Computed values

According to DFT (PBEsol), LiAgCSe<sub>3</sub> (Cc, #9) has a direction-averaged hole mass m<sub>h</sub> (harmonic mean) of 0.767 mₑ. At the DFT (PBE) level, ZnGeN<sub>2</sub> (P2<sub>1</sub>/c, #14) (uniaxial strain ∥ [100]: +2%, transverse dimensions constant) shows a direction-averaged hole mass m<sub>h</sub> (harmonic mean) of 0.542 mₑ, an E<sub>strain</sub> of 3.212 meV/atom and a longitudinal stress in uniaxial tension (+) or compression (−) of 4.313 GPa.